DFT results

| Compound | Case | Method | Intra-adsorbate Br–H bond length [Å] |
|---|---|---|---|
| HBr adsorbed on a silicon-terminated Mo3Si(110) slab precovered with 7.4 bromine atoms per nm² | 1.35 nm² cell | rev-vdW-DF2 | 1.45 |